First-principles data

Ba$_{5}$Bi$_{2}$OTe (P4/mmm) | PBEsol | elastic constant C$_{13}$: 17.84 GPa | elastic constant C$_{33}$: 60.97 GPa | elastic constant C$_{44}$: 14.08 GPa | ν$_{VRH}$: 0.264 | polycrystalline longitudinal sound velocity: 3.131 km/s | v$_{t}$ (polycrystal): 1.773 km/s
Sr2CdZnO2Te2 (P3m1) | HSEsol | elastic constant C$_{13}$: 30.69 GPa | elastic constant C$_{33}$: 72.59 GPa | elastic constant C$_{44}$: 23.79 GPa | ν$_{VRH}$: 0.291 | polycrystalline longitudinal sound velocity: 3.915 km/s | v$_{t}$ (polycrystal): 2.126 km/s